| formula | symmetry | theory | states at the Fermi level [per eV per atom] |
|---|---|---|---|
| Ba₃Rh₇B₂ | R3̄m | DFT-r2SCAN | 0.52 |
| Mg6Ga5Ge | Cmmm | DFT-r2SCAN | 0.34 |
| MgCo4B4 | P42/nmc | DFT-r2SCAN | 0.35 |
| La4IrPtSe2 | P2/m | r²SCAN+rVV10 | 0.70 |
| CaNi5Zn7 | Imm2 | DFT-r2SCAN | 0.38 |
| Sc3CoIn3Sn2 | P-62m | DFT-r2SCAN | 0.34 |
| HfCu₂Zn₃ | P6/mmm | DFT-r2SCAN | 0.30 |
| MoIr₂Al₈ | Immm | DFT-r2SCAN | 0.12 |
| Ag₅Sb₄ | I4/mmm | DFT-r2SCAN | 0.29 |
| Ba₃SrPd₂ | C2/m | r²SCAN+rVV10 | 0.44 |
| Cs₄NaU₃O₁₂ | Im3̄m | DFT-r2SCAN | 0.48 |
| Sc₂Ag₁₂Al₇ | P3̄ | DFT-r2SCAN | 0.35 |
| ZrRhPtCu | Pmmm | DFT-r2SCAN | 0.18 |
| ScMg₂Ir₂ | Cmmm | DFT-r2SCAN | 0.29 |
| Ru₂InSn | Fm3̄m | DFT-r2SCAN | 0.32 |
| LaY₂Mg₉ | R3̄m | DFT-r2SCAN | 0.80 |